Crystal & Space group & System & Functional & Remark & Energy of substitution [eV] \\
\hline
Ti₅Ba₂O₉ & P4/mmm, no. 123 & lanthanum on the barium site, 1 in 4 & DFT-HSE06 & doubtful: it includes the strain energy of another functional's geometry & -1.03 \\
Na2ScSbTe4 & P2/m & Sn substituting for Sb, 1 in 4 & DFT (LDA) & doubtful: it includes the strain energy of another functional's geometry & -0.09 \\
Sn₃Zr₅Si & P6₃/mcm, no. 193 & antimony on the tin site, 1 in 12 & DFT-r2SCAN & - & -0.54 \\
CuAu-ordered CuAlSe2 & P-4m2 & Ni substituting for Cu, 1 in 8 & PET-OMat-S+D3(BJ) (machine-learned potential) & - & 0.21 \\
A15 IrMo₃ & - & cadmium on the molybdenum site, 1 in 24 & DFT-PBEsol & - & 1.53 \\
In3GaAs4 & Cm & Pb substituting for Ga (site 1 of 2), 1 in 6 & MACE-MPA-0 (machine-learned potential) & - & 0.86 \\
CdCu₂GeSSe₃ & P1, no. 1 & sodium on the cadmium site, 1 in 5 & DFT-PBEsol & - & -0.46 \\
Rh₇Ti & Fm-3m, no. 225 & magnesium on the titanium site, 1 in 4 & r2SCAN-L & doubtful: it includes the strain energy of another functional's geometry & 1.10 \\
GaSn₂CuO₄ & C2/m, no. 12 & sulfur on the oxygen site (next to 1 Ga and 3 Sn), 1 in 16 & DFT-r2SCAN & - & 3.22 \\
Sn₂MoHfSe₈ & - & gallium on the tin site in a sheet, 1 in 6 & PET-MAD-S 1.6 (machine-learned potential) & doubtful: the cell's symmetry or starting geometry may have kept it from a lower structure & 0.08 \\
TiS & P-6m2 & Al substituting for Ti, 1 in 18 & DFT-r2SCAN & - & 2.91 \\
β-As2Te3 & R-3m & Cr substituting for Te (3-fold site), 1 in 21 & MACE-MPA-0 (machine-learned potential) & doubtful: it includes the strain energy of another functional's geometry & 1.17 \\
WSrO₄ & C2/c, no. 15 & silver on the tungsten site, 1 in 4 & r2SCAN+D3(BJ) & doubtful: it includes the strain energy of another functional's geometry & 14.59 \\
CsSnSb & P63mc & Te substituting for Sb, 1 in 8 & MACE-MPA-0 (machine-learned potential) & - & -0.50 \\
Hf3ZrCo2 & Pmc21 & Rh substituting for Co (next to 5 Hf and 2 Zr), 1 in 8 & BEEF-vdW & - & -0.82 \\
BiCa₂O₄ & I4₁/amd, no. 141 & antimony on the bismuth site, 1 in 4 & DFT-HSE06 & - & -2.69 \\
VTiS₃ & P2₁/m, no. 11 & antimony on the sulfur site (4-fold site), 1 in 18 & DFT-HSE06 & doubtful: it includes the strain energy of another functional's geometry & 2.51 \\
CaSn2 & R-3m & Cd substituting for Sn (6-fold site), 1 in 16 & rev-vdW-DF2 & - & 0.28 \\
VTaGe & P-62m, no. 189 & chromium on the vanadium site, 1 in 9 & DFT-r2SCAN & - & 0.68 \\
ordered Ga₀.₅Al₁.₅BAs₃ & P3m1, no. 156 & tellurium on the arsenic site (site 6 of 6), 1 in 18 & SCAN+rVV10 & doubtful: it includes the strain energy of another functional's geometry & 1.74 \\
Al₆CuNi₃Pt₂ & Cm, no. 8 & silver on the platinum site (next to 8 Al, 1 Cu, 4 Ni and 1 Pt), 1 in 6 & OFR2 & doubtful: it includes the strain energy of another functional's geometry & 2.16 \\
AlNi₃Ca₂Si₄ & P-4m2, no. 115 & thallium on the aluminum site, 1 in 4 & DFT-HSE06 & doubtful: it includes the strain energy of another functional's geometry & 1.77 \\
NiRhP & P4/nmm, no. 129 & gold on the nickel site, 1 in 8 & PET-OMat-S (machine-learned potential) & - & 2.72 \\
ordered Ba₀.₅Ca₀.₅RuO₄ & P-1, no. 2 & nitrogen on the oxygen site (4-fold site), 1 in 24 & SevenNet-0 (machine-learned potential) & - & 2.45 \\
2H-CrS2 & P63/mmc & Al substituting for Cr, 1 in 8 & MACE-MPA-0 (machine-learned potential) & doubtful: it includes the strain energy of another functional's geometry & 0.89 \\
InAg & P6/mmm, no. 191 & lithium on the silver site, 1 in 18 & DFT-PBEsol & - & -0.56 \\
HfZrS2Se2 & P2/m & Bi substituting for Se (next to 3 Zr), 1 in 8 & DFT (LDA) & doubtful: it includes the strain energy of another functional's geometry & 2.41 \\
IrGe₂ & Fm-3m, no. 225 & antimony on the germanium site, 1 in 16 & rev-vdW-DF2 & doubtful: it includes the strain energy of another functional's geometry & 0.27 \\
Zn₂ScLa & P4/mmm, no. 123 & calcium on the lanthanum site, 1 in 8 & DFT-PBEsol & - & 0.12 \\
α-SrSiO₃ & C2/c, no. 15 & silver on the strontium site (site 2 of 2), 1 in 6 & r2SCAN+D3(BJ)-ATM & doubtful: it includes the strain energy of another functional's geometry & 8.50 \\
ordered Ge₀.₂₅Si₀.₇₅ & P-4m2, no. 115 & phosphorus on the germanium site (site 1 of 2), 1 in 12 & DFT-r2SCAN & doubtful & 0.31 \\
ordered Hf₀.₅Zr₀.₅Ta₂ & F-43m, no. 216 & sodium on the hafnium site, 1 in 4 & DFT-r2SCAN & doubtful & 2.08 \\